formula  space group  system  method  remark  result
In4GaSb5  Imm2  -1.2% biaxial strain in the (001) plane  DFT-r2SCAN  -  lowest zone-center optical phonon frequency (negative if imaginary) 36.46 cm^-1
fct FePt  -  [100] axis strained by +3%, remaining dimensions unchanged  PET-OMat-S (machine-learned potential)  -  lowest zone-center optical phonon frequency (negative if imaginary) 145.4 cm^-1
ordered Mg0.5Zn0.5Lu  Fm-3m, No. 225  -  HISS  -  lowest zone-center optical phonon frequency (negative if imaginary) 103.5 cm^-1
SnPbGe3Si3  Pm, No. 6  -  DFT (LDA)  -  lowest zone-center optical phonon frequency (negative if imaginary) 44.17 cm^-1
GeSiC  P-3m1, No. 164  -  DFT-HSE06  -  lowest zone-center optical phonon frequency (negative if imaginary) 105.2 cm^-1
Zr2TaIn  P4/mmm  -  PET-OMat-S (machine-learned potential)  -  lowest zone-center optical phonon frequency (negative if imaginary) 111.0 cm^-1
BaSrAgBi  F-43m  -  PET-OMat-S (machine-learned potential)  -  lowest zone-center optical phonon frequency (negative if imaginary) 52.44 cm^-1
AgAl3As2Te2  P-4m2, No. 115  -  DFT (LDA)  -  lowest zone-center optical phonon frequency (negative if imaginary) 32.24 cm^-1
SrSnNb2O8  C2/m, No. 12  -  DFT-r2SCAN  -  lowest zone-center optical phonon frequency (negative if imaginary) 66.09 cm^-1
Si5CGe4  R3m, No. 160  uniaxial [0001] strain of -2%  DFT-PBEsol  -  lowest zone-center optical phonon frequency (negative if imaginary) 57.91 cm^-1
KAsF6  R-3, No. 148  -  DFT-PBEsol  doubtful: the cell may not be fully relaxed  lowest zone-center optical phonon frequency (negative if imaginary) 30.82 cm^-1
SrB2S4  Cccm, No. 66  -  PET-OMAD-S+D3(BJ) (machine-learned potential)  -  lowest zone-center optical phonon frequency (negative if imaginary) 48.83 cm^-1; orientation-averaged phonon thermal conductivity at 300 K 7.265 W/m-K; Tr(κL)/3 at 300 K with zero isotopic mass variance 7.484 W/m-K
CaMg2Ni2  I4/mmm  -  DFT-PBEsol  -  lowest zone-center optical phonon frequency (negative if imaginary) 124.0 cm^-1; basal-plane resistivity due to electron-phonon scattering at 300 K 14.54 μΩ-cm; phonon resistivity ρph parallel to c at T = 300 K 6.763 μΩ-cm; EPC constant λ 0.205; mean free path le of conduction electrons at 300 K 13.60 nm
FeB2  Pmmn  -  DFT-HSE06  -  lowest zone-center optical phonon frequency (negative if imaginary) 242.9 cm^-1
NbRh  P4/mmm  +1.2% shear strain between [100] and [001]  DFT-r2SCAN  -  lowest zone-center optical phonon frequency (negative if imaginary) 152.5 cm^-1
ScAgS2  P-3m1, No. 164  -  DFT (LDA)  -  lowest zone-center optical phonon frequency (negative if imaginary) 59.20 cm^-1